Computed values

AM05 gives PtSi(110) (space group No. 140) (film 11.6 angstroms in thickness) a work function φ of 4.11 eV. In experiments on PtSi (Pnma), the work function is 4.97 eV. PBEsol predicts that Ga₂NiRhLa(100) (space group No. 129) (film 6.4 angstroms in thickness) has a theoretical E_gap of 0.00 eV. HSE06 gives Pd₁₃Rh₂(100) (space group No. 2) (film 9.0 angstroms in thickness) a theoretical E_gap of 0.00 eV. r2SCAN gives Fe2Co3Ni2 (space group C2/m) a D(E) averaged from about 0.2 eV below to about 0.2 eV above EF of 0.755 states/eV per atom, a spin polarization ratio near the Fermi energy of -63.56 % and a largest atomic spin magnetic moment of 3.003 μ_B.